Computed values

clean cobalt (0001) surface, ordered monolayer of the alcohol C12H26O (R-OH → RO* + ½ H2, R = dodecyl), 4.76 molecules per nm², 1 per cell / BEEF-vdW on rev-vdW-DF2 geometries (remark: not checked against measurements; uncertain by about 0.2 μB) / change in the ferromagnetic slab's spin moment on coating: 0.1 μB per molecule
clean nickel (111) surface, ordered monolayer of the alcohol C4H10O (R-OH → RO* + ½ H2, R = butyl), 3.85 molecules per nm², 1 per cell / r2SCAN+rVV10 on rev-vdW-DF2 geometries (remark: not checked against measurements; uncertain by about 0.2 μB) / change in the ferromagnetic slab's spin moment on coating: -0.2 μB per molecule